* magnesium metastannate in P4mm: LDA+U (remark: doubtful) hole mass (harmonic mean over directions) 2.215 m_e
* RhBO3 in R-3c: TM hole mass (harmonic mean over directions) 1.990 m_e
* GaIrTiMg in F-43m: DFT (LDA) hole mass (harmonic mean over directions) 0.703 m_e
* Ge4RuP4 in P1: DFT (PBEsol) hole mass (harmonic mean over directions) 1.169 m_e
* C23H6F10O2S2 in P-1, under 1 GPa: DFT (LDA) (remark: doubtful) hole mass (harmonic mean over directions) 2.397 m_e
* TaLi7O6 in R3, sheared by +1.5% between the [11-20] and [1-100] axes: LMBJ (remark: doubtful) hole mass (harmonic mean over directions) 1.899 m_e
* Bi2Sr2O7 in C2/m, fixed Ba2Bi2O7 cell: DFT (PBEsol) hole mass (harmonic mean over directions) 2.622 m_e, median energy of the optical transitions 4.033 eV
* KCsTeSe in P3m1: DFT (LDA) (remark: doubtful) hole mass (harmonic mean over directions) 1.318 m_e
* Al4In2PSb5 in Cm: DFT (r2SCAN) hole mass (harmonic mean over directions) 0.167 m_e
* CdPb2ZnO4 in Imm2, at 2.5 GPa: DFT (r2SCAN) (remark: doubtful) hole mass (harmonic mean over directions) 1.226 m_e
* elemental nitrogen in C2/c, under 2 GPa: GLLB-SC (remark: doubtful) hole mass (harmonic mean over directions) 5.084 m_e
* CsRb2I3Br6 in C2/m: DFT (PBEsol) (remark: doubtful) hole mass (harmonic mean over directions) 1.228 m_e